Calculated properties

r2SCAN+SOC + Boltzmann transport with a constant mean free path predicts that Cu2HgSnTe4 [I-42m] (r2SCAN structure) (remark: not checked against measurements; without dispersion, so weakly bound layers or chains may lie too far apart; its Fermi surface is small, so slight doping could change this greatly; it has a gap, or nearly one, in some functional, so may be no metal) has an orbital contribution to the transverse MR ratio (3-axis avg., B·λ = 100 T·nm) of 4.1 %, an orbital contribution to the transverse MR ratio (3-axis avg., B·λ = 1000 T·nm) of 220 %, an orbital Δρ/ρ (B ∥ I, three-axis average, Bℓ = 100 T nm) of 0.25 % and an orbital Δρ/ρ (B ∥ I, three-axis average, Bℓ = 1000 T nm) of 2.8 %.
HSE06 + Boltzmann transport with a constant mean free path predicts that GaLa$_{3}$ [Pm$\bar{3}$m] (geometry optimized at the r²SCAN level) (remark: not checked against measurements; the lattice has imaginary phonons at 295 K in one or more functionals) has an orbital contribution to the transverse MR ratio (3-axis avg., B·λ = 100 T·nm) of 1.7 %, an orbital contribution to the transverse MR ratio (3-axis avg., B·λ = 1000 T·nm) of 38 %, an orbital Δρ/ρ (B ∥ I, three-axis average, Bℓ = 100 T nm) of 1.4 % and an orbital Δρ/ρ (B ∥ I, three-axis average, Bℓ = 1000 T nm) of 27 %.
r2SCAN+SOC + Boltzmann transport with a constant mean free path predicts that BaPdAs [P-6m2] (r2SCAN structure) (remark: not checked against measurements; without dispersion, so weakly bound layers or chains may lie too far apart) has an orbital contribution to the transverse MR ratio (3-axis avg., B·λ = 100 T·nm) of 0.20 %, an orbital contribution to the transverse MR ratio (3-axis avg., B·λ = 1000 T·nm) of 13 %, an orbital Δρ/ρ (B ∥ I, three-axis average, Bℓ = 100 T nm) of 0.087 % and an orbital Δρ/ρ (B ∥ I, three-axis average, Bℓ = 1000 T nm) of 2.8 %.
HSE06 + Boltzmann transport with a constant mean free path gives hexagonal Laves phase Os$_{2}$Y (geometry optimized at the r²SCAN level) (remark: not checked against measurements) an orbital contribution to the transverse MR ratio (3-axis avg., B·λ = 100 T·nm) of 1.6 %, an orbital contribution to the transverse MR ratio (3-axis avg., B·λ = 1000 T·nm) of 47 %, an orbital Δρ/ρ (B ∥ I, three-axis average, Bℓ = 100 T nm) of 0.60 % and an orbital Δρ/ρ (B ∥ I, three-axis average, Bℓ = 1000 T nm) of 13 %.
LAK + Boltzmann transport with a constant mean free path predicts that L12 InAg$_{3}$ (geometry optimized at the r²SCAN level) (remark: not checked against measurements) has an orbital contribution to the transverse MR ratio (3-axis avg., B·λ = 100 T·nm) of 1.6 %, an orbital contribution to the transverse MR ratio (3-axis avg., B·λ = 1000 T·nm) of 38 %, an orbital Δρ/ρ (B ∥ I, three-axis average, Bℓ = 100 T nm) of 1.2 % and an orbital Δρ/ρ (B ∥ I, three-axis average, Bℓ = 1000 T nm) of 26 %.
HSE06 + Boltzmann transport with a constant mean free path predicts that IrLaGe$_{3}$ [I4mm] (geometry optimized at the r²SCAN level) (remark: not checked against measurements) has an orbital contribution to the transverse MR ratio (3-axis avg., B·λ = 100 T·nm) of 0.77 %, an orbital contribution to the transverse MR ratio (3-axis avg., B·λ = 1000 T·nm) of 29 %, an orbital Δρ/ρ (B ∥ I, three-axis average, Bℓ = 100 T nm) of 0.33 % and an orbital Δρ/ρ (B ∥ I, three-axis average, Bℓ = 1000 T nm) of 11 %.
HSE06 + Boltzmann transport with a constant mean free path gives LuSi (lutetium monosilicide) [Cmcm] (r2SCAN-relaxed structure, c < a < b) (remark: not checked against measurements) an orbital contribution to the transverse MR ratio (3-axis avg., B·λ = 100 T·nm) of 0.61 %, an orbital contribution to the transverse MR ratio (3-axis avg., B·λ = 1000 T·nm) of 29 %, an orbital Δρ/ρ (B ∥ I, three-axis average, Bℓ = 100 T nm) of 0.32 % and an orbital Δρ/ρ (B ∥ I, three-axis average, Bℓ = 1000 T nm) of 15 %.
r2SCAN + Boltzmann transport with a constant mean free path gives GaMo$_{2}$C MAX phase [P6$_{3}$/mmc] (geometry optimized at the r²SCAN level) (remark: not checked against measurements) an orbital contribution to the transverse MR ratio (3-axis avg., B·λ = 100 T·nm) of 0.67 %, an orbital contribution to the transverse MR ratio (3-axis avg., B·λ = 1000 T·nm) of 24 %, an orbital Δρ/ρ (B ∥ I, three-axis average, Bℓ = 100 T nm) of 0.23 % and an orbital Δρ/ρ (B ∥ I, three-axis average, Bℓ = 1000 T nm) of 5.4 %.
r2SCAN+SOC + Boltzmann transport with a constant mean free path predicts that InRhLu [Pnma] (DFT-r2SCAN optimised structure, b$_{0}$ < a$_{0}$ < c$_{0}$) (remark: not checked against measurements) has an orbital contribution to the transverse MR ratio (3-axis avg., B·λ = 100 T·nm) of 2.6 %, an orbital contribution to the transverse MR ratio (3-axis avg., B·λ = 1000 T·nm) of 63 %, an orbital Δρ/ρ (B ∥ I, three-axis average, Bℓ = 100 T nm) of 1.0 % and an orbital Δρ/ρ (B ∥ I, three-axis average, Bℓ = 1000 T nm) of 20 %.
LAK + Boltzmann transport with a constant mean free path gives ZrSi2-type hafnium digermanide (r2SCAN-relaxed structure, c < a < b) (remark: not checked against measurements) an orbital contribution to the transverse MR ratio (3-axis avg., B·λ = 100 T·nm) of 3.0 %, an orbital contribution to the transverse MR ratio (3-axis avg., B·λ = 1000 T·nm) of 71 %, an orbital Δρ/ρ (B ∥ I, three-axis average, Bℓ = 100 T nm) of 2.0 % and an orbital Δρ/ρ (B ∥ I, three-axis average, Bℓ = 1000 T nm) of 37 %.
r2SCAN+SOC + Boltzmann transport with a constant mean free path predicts that PbRh [P6/mmm] (geometry optimized at the r²SCAN level) (remark: not checked against measurements) has an orbital contribution to the transverse MR ratio (3-axis avg., B·λ = 100 T·nm) of 0.67 %, an orbital contribution to the transverse MR ratio (3-axis avg., B·λ = 1000 T·nm) of 22 %, an orbital Δρ/ρ (B ∥ I, three-axis average, Bℓ = 100 T nm) of 0.28 % and an orbital Δρ/ρ (B ∥ I, three-axis average, Bℓ = 1000 T nm) of 11 %.
HSE06 + Boltzmann transport with a constant mean free path predicts that Lu$_{5}$Ge$_{3}$ [P6$_{3}$/mcm] (geometry optimized at the r²SCAN level) (remark: not checked against measurements) has an orbital contribution to the transverse MR ratio (3-axis avg., B·λ = 100 T·nm) of 1.9 %, an orbital contribution to the transverse MR ratio (3-axis avg., B·λ = 1000 T·nm) of 41 %, an orbital Δρ/ρ (B ∥ I, three-axis average, Bℓ = 100 T nm) of 0.74 % and an orbital Δρ/ρ (B ∥ I, three-axis average, Bℓ = 1000 T nm) of 14 %.